crystal  system  theory  remark  result
dangling bond on a Si atom bonded to three N, with H added, near the interface of Si3N4 on the polar orientations of GaN  GaN(000-1)/a-Si3N4, N face, interface 2, distance 1.0 Å into a-Si3N4  hybrid DFT (HSE06)  one site in one model; a lower structure may be missing; not checked against measurements  binding energy (positive if bound) relative to a free H atom (Fermi level at the CBM of GaN) 3.95 eV
amorphous phase of GeSe2  one Kr atom  rev-vdW-DF2 on r2SCAN+rVV10 geometries  not checked against measurements; a learned potential made the glass; in some cells one of the path's saddles is unconfirmed, so the barrier may be too low  barrier to permeation (highest point of the easiest path through the glass, relative to the free gas, median over 5 cells) 0.92 eV